Within transition-state theory on r2SCAN+rVV10, a single Cr adatom on Pt(100) (remark: this method missed its lab check on barriers; the prefactor is assumed, and may be tenfold off) is found to have a site-exchange rate per path with a top-layer atom, 25 °C of 210 s⁻¹, a site-exchange rate per path with a top-layer atom, 100 °C of 24000 s⁻¹, a site-exchange rate per path with a top-layer atom, 250 °C of 5.5e+06 s⁻¹ and a site-exchange rate per path with a top-layer atom, 400 °C of 1.1e+08 s⁻¹.
Within r2SCAN meta-GGA, a nearest-neighbor Hᵢ–Zr_Y pair in bixbyite yttrium(III) oxide (charge -1, C1 symmetry, local vibrational mode: the 3rd highest of 3) is found to have a KE(defect H)/KE(mode) of 0.94 and a vibration angle of the defect's H atom from a ⟨111⟩ direction of 2 degrees.
An ordered monolayer of the thiol C6H6S (R-SH → RS* + H*, R = phenyl, H* on a surface anion) on clean GaN(101̄0) surface was studied in optB88-vdW on rev-vdW-DF2 geometries (remark: not checked against measurements; a small difference, which magnifies errors), where its energy change per molecule added on taking the packing density from 2.43 to 3.04 per nm² (negative if energy is released) equals -2.4 eV and its energy change per molecule added on taking the packing density from 3.04 to 4.06 per nm² (negative if energy is released) equals -3.0 eV.
Within transition-state theory on rev-vdW-DF2//r2SCAN+rVV10, the etch step (*O)Si(OH)3 + H2O(g) + NH3(g) → *OH + NH3(g) + Si(OH)4(g) (H2O breaking the last Si-O back bond, with NH3 as the proton's relay; once the site has reacted with 2 H2O) on OH-terminated amorphous SiO₂ (4.1 OH nm⁻²) (at the silicon atom originally bound to oxygen at 1.60, 1.61, 1.63 and 1.64 Å, with the 1.63 Å bond being cleaved, 1.45 nm² slab model) (remark: r2SCAN+rVV10 missed its lab check on barriers; a higher saddle may lie on the way; one patch of a glass that a learned potential made; one site of one small amorphous model; the products lie above the transition state; the reference surface relaxed to a lower form; the surface is metastable, as it has a lower form) is found to have a log10 of the elementary-step rate constant in s⁻¹ from the adsorbed state at T = 25 °C of -7.9, a log10 of the elementary-step rate constant in s⁻¹ from the adsorbed state at T = 250 °C of 0.7 and a log10 of the elementary-step rate constant in s⁻¹ from the adsorbed state at T = 600 °C of 5.2.
The reaction BCl3(g) → BCl2* + Cl* (dissociative adsorption; BCl2 goes to the Ge rest atom and Cl to the Ge adatom) at an adatom and the nearest rest atom (bare Ge and bare Ge) on clean Ge(111)-2×2 with adatoms (1.66 nm² cell) was studied in HSE06-D3(BJ)//r2SCAN+rVV10 (remark: r2SCAN+rVV10 missed its lab check on barriers), where its energy barrier measured from the adsorbed state equals 0.44 eV, its ΔETS with reactants at infinite separation as reference equals -0.74 eV and its reverse barrier height Eb,rev equals 0.42 eV.
W–O bond cleavage in WO₂(OH)-OWO₂OH (a cluster model of WO₃) by HF₂⁻ in aqueous solution (microsolvated by 6 extra waters, 1 mol/L etchant, metal binds the entering ligand first) was studied in ωB97M-V/SMD//B3LYP-D4 (remark: this method missed its lab check; includes the metal's uptake of water; the metal may hold too few waters; forms with a further bridge, which can be much lower, were left out), where its ΔE_elec of the product complex vs. separated reactants equals -161.5 kJ/mol.
A C atom (in C13H17HfO; bonded to 3 H and C; one of 2 alike) of reacted Hf(MeCp)2Me(OMe) (split into C13H17ClHfO (with Cl from the slab, with no bond to the surface) and CH3 (on Si)) on 2×1-reconstructed Si(100) slab with both atoms of every dimer singly Cl-terminated (at a coverage of 0.42/nm²) was studied in HSE06 ΔSCF on r2SCAN+rVV10 geometries (remark: its lab check passed, but had no case like this; other products may be lower), where its BE(C 1s) relative to E_vac of the surface prior to adsorption (single-line experimental calibration) equals 289.91 eV.
the aqueous cleavage of the Si-O bond of Si(OH)2F-OSi(OH)3 (a cluster model of SiO2) by water (1 further explicit water, in pure water, associative path) was studied in ωB97M-V/C-PCM//B3LYP-D4 (remark: this method missed its lab check; the change with temperature is unreliable), where its log₁₀(k_TST/s⁻¹) per bond (pure H₂O, 80 °C) equals -0.5 and its log₁₀(k_TST/s⁻¹) per bond (pure H₂O, 160 °C) equals 0.2.